## InGa₂Sb₃ (No. 8), Cm site ordering, fraction of unlike pairs = 44%
SevenNet-0 (machine-learned potential) results
bulk modulus B: 38 GPa

## LaMnZn₂ (No. 123)
CHGNet 0.3.0 (machine-learned potential) results
mean atomic volume: 20.2 Å³ per atom

## MgCd₃S₂Te₂ (No. 156)
DFT (PBE) results
minimum optical phonon frequency ω_min at the Γ point (imaginary modes negative): 24.81 1/cm

## MoAg (No. 65), uniaxial strain ∥ [001]: -1%
DFT (PBEsol) results
mean atomic volume: 15.6 Å³ per atom

## GaSb₃As₄ (No. 160)
DFT (PBEsol) results
E_f: 0.11 eV per atom

## Sc₂Y₂AlN₅ (No. 12)
r2SCAN meta-GGA results
E_f: -1.83 eV per atom

## LaPb₂NbO₆ (No. 38), (001) plane strained biaxially by -0.75%
MACE-MPA-0+D3(BJ) (machine-learned potential) results
mean atomic volume: 17.7 Å³ per atom

## RbCdF₃ (No. 221)
DFT (PBE) results
remark: doubtful
harmonic mean of the directional hole effective masses: 1.102 mₑ